HSE06 predicts that H_i-N_O in polar orthorhombic HfO2 [Pca21, #29] (charge +1, spin 1/2, on the O site with 3 Hf at a mean 2.10 Å, about C1 symmetry, nucleus: O with 3 Hf at 2.05 to 2.14 Å, 2.88 Å from the atom with the most spin) (remark: this charge is never the stable one; the electron may be partly the host's own) has a l = 1 component of the spin population in the atom's PAW sphere of 0.020 electrons. HSE06 predicts that a Cr_Zr center in monoclinic ZrO2 (charge +1, spin 1/2, about C1 symmetry, nucleus: O with 1 Cr at 2.03 Å and 3 Zr at 2.18 to 2.55 Å, 2.03 Å from the atom with the most spin) has a l = 1 component of the spin population in the atom's PAW sphere of -0.013 electrons.